Computed values

Compound  Symmetry  Case  Functional  Remark  Result
amorphous ternary oxide containing gallium and zinc in a mole ratio of 1 to 1  -  Zn atom (with a share of the trapped electrons; neighbours O at 2.00, 2.09 and 2.10 Å; nearest metal Zn at 2.50 Å; 4.71 Å from the defect) at interstitial H (charge -1; as a hydroxyl; nearest metals Ga at 2.3 Å, Zn at 2.5 Å, Zn at 2.8 Å, Zn at 2.9 Å and Zn at 3.0 Å)  LAK ΔSCF on r2SCAN geometries  not checked against measurements; a learned potential made the glass; metals trap two of the electrons, and in HSE06 such forms are almost never as stable as charge +1; includes a lasting rearrangement of the glass; without the cell's charged background, about 0.2 eV higher per unit of positive charge  ΔE$_{B}$(Zn 2p) with respect to the pristine-film Zn average 0.05 eV
InGaZnO$_{4}$  P2/m, monoclinic  Al-F pair (Al$_{\mathrm{Ga}}$–F$_{\mathrm{i}}$), Ga and Zn ordered in rows, charge 0, spin 1/2, about C1 symmetry, nucleus: In with 6 O at 2.14 to 2.25 Å, 4.94 Å from the atom with the most spin  PBEsol on HSE06 geometries  the sign means little, as η is near 1  indium-115 quadrupole coupling constant eQV_zz/h -161 MHz